DFT results

Ir5 Ta1 (Cmmm), neutral Ir$_{Ta}$, supercell size: 36 atoms; DFT (r2SCAN); average DOS within approximately ±0.4 eV of the Fermi level: 0.733 states/eV per atom
Ge2 Rh1 Y1 Zn1 (I$\bar{4}$m2); hybrid DFT (HSE06); average DOS within approximately ±0.4 eV of the Fermi level: 0.309 states/eV per atom
Y6CuBi2 (P31m); DFT (PBEsol) (remark: doubtful: two programs disagree under PBEsol); average DOS within approximately ±0.4 eV of the Fermi level: 1.209 states/eV per atom
Au3 In4 Sn2 (P3m1), Mg$_{Sn}$ (site 1 of 2), 1/8 substitution; DFT (PBEsol); average DOS within approximately ±0.4 eV of the Fermi level: 0.338 states/eV per atom